DFT results

Calculations on Cs4Rb3Ni2F11 (I4/mmm) with r2SCAN+U yield a mass density of 4.67 g/cm3 and an energy above the convex hull of competing phases of 11 meV/atom. With r2SCAN+rVV10, we obtain for RhTe4 (Ccce) a mass density of 7.55 g/cm3, an energy above the convex hull of competing phases of 344 meV/atom, an atomization energy per atom of 3.13 eV/atom and a density of states at the Fermi energy of 0.75 per eV per atom.